Compound & Space group & System & Theory & Result & experiment \\
\hline
Al2CuLiSe4 & Pc & - & HSE06 hybrid DFT & magnetic moment 0.00 Bohr magnetons per atom & - \\
PbCdPo2 & P212121 & - & HSE06 hybrid DFT & calculated smallest direct band-gap energy E_g,dir 0.97 eV & - \\
Y4Ni4Si7 & Cmcm & - & r2SCAN meta-GGA & decomposition energy (negative if stable) 18 meV/atom; E_coh 5.38 eV atom⁻¹; electronic density of states at the Fermi level N(E_F) 0.39 per eV per atom & - \\
Rh2LaB3 & P6/mmm & - & r2SCAN meta-GGA & magnetic moment 0.00 Bohr magnetons per atom & - \\
Bi4O5Te & P1 & - & r²SCAN+rVV10 & volume per atom 19.0 Å³/atom & - \\
Mn2GeTcO6 & R3 & transition: Curie & r²SCAN disordered spins, mean field & T_C^MFA (disordered spins) 455 K & - \\
CrLiCs2Br6 & P-3m1 & - & r²SCAN+rVV10 & magnetic moment 0.00 Bohr magnetons per atom & - \\
GaCuI2Br2 & P-4 & - & r²SCAN+rVV10 & calculated energy gap 1.98 eV & - \\
GaCuGeS4 & I-4 & - & HSEsol & calculated smallest direct band-gap energy E_g,dir 2.90 eV; mass density 4.04 g/cm3; decomposition energy (negative if stable) 5 meV/atom & GaCuGeS4 (tetragonal): density 3.88 g/cm³ (calculated from lattice parameters, X-ray) \\
stannite-type ZnAg2GeS4 & - & - & HSEsol & calculated smallest direct band-gap energy E_g,dir 1.68 eV; mass density 4.79 g/cm3; decomposition energy (negative if stable) 29 meV/atom & band gap 2.5 eV (tetragonal); ZnAg2GeS4 (tetragonal): density 4.6799 g/cm³ (calculated from X-ray lattice parameters) \\
Co2Cs5F12 & R3m & - & r²SCAN+U & mass density 4.34 g/cm3; decomposition energy (negative if stable) 14 meV/atom & - \\
IrAsTe & Pca21 & - & r2SCAN meta-GGA & ΔE_f -0.51 eV atom⁻¹ & - \\